{"formula": "GaAl₅As₆", "sg": "Pmm2", "case": "magnesium incorporated on the aluminum sublattice (site 1 of 3), with 20% magnesium", "xc": "PBE", "lattice constant a [Å]": 4.019, "lattice constant b [Å]": 12.35, "lattice constant c [Å]": 5.850, "mean distance from the doped site to its 4 nearest neighbours [Å]": 2.630, "change in volume per atom [%]": 2.614}
{"formula": "zinc-blende GaP", "sg": "F-43m", "case": "(110) surface, 5.8 Å film", "xc": "r2SCAN", "mean distance to the nearest neighbour [Å]": 2.334, "distance between the film's outermost nuclei [Å]": 4.253, "shortest distance between two atoms [Å]": 2.316}
{"formula": "MoSiC₂", "sg": "P-4m2", "xc": "PBE", "density of states within about 0.4 eV of the Fermi level [states/eV per atom]": 0.644}
{"formula": "HfTi2", "sg": "C2/m", "case": "(110) surface, 8.6 Å film", "xc": "PET-OMat-S (machine-learned potential)", "surface energy [J/m²]": 1.82}
{"formula": "HfS₃", "case": "ultrathin sheet", "xc": "HSE03", "theoretical band gap [eV]": 1.72}
{"formula": "Sc₂O₃", "sg": "R3m", "xc": "PBEsol", "lattice constant a [Å]": 3.383, "lattice constant c [Å]": 18.20, "density [g/cm³]": 3.809, "mean distance to the nearest neighbour [Å]": 2.038, "shortest distance between two atoms [Å]": 1.964, "measured": "Sc2O3 (body-centred cubic, Ia-3): density 3.864 g/cm³"}
{"formula": "ThS₃", "sg": "P2₁/m", "xc": "HSEsol", "theoretical band gap [eV]": 2.76}
{"formula": "Ba₂SrSn₃O₉", "sg": "P-3m1", "xc": "AM05", "remark": "doubtful: it includes the strain energy of another functional's geometry", "energy of mixing from BaSnO3 and SrSnO3 in the Pm-3m structure [meV/atom]": 1.559}